Simulation summary

InGa4AlP6 (#156) by HSE06 -> atomic volume 21.3 Å3/atom